Computed values

ZrPtSe2Te2 (#156)
functional: rVV10
volume per atom: 27 Å³/atom

Co4Ni3Pt3Cu2 (#139)
functional: r²SCAN
volume per atom: 12 Å³/atom

HP-Bi2O3 (P31c), -1.6% biaxial strain in the (10-10) plane
functional: r²SCAN
strain energy E_s: 2.676 meV/atom
average in-plane stress (tensile positive): -1.747 GPa

ordered Sn0.2Si0.8 (#12)
functional: r²SCAN
ρ: 3.381 g/cm^3
average nearest-neighbor distance ⟨d_NN⟩: 2.394 Å
lattice constant a: 13.29 Å
b: 3.996 Å
lattice constant c: 9.819 Å
lattice parameter β (conventional cell): 119.5 deg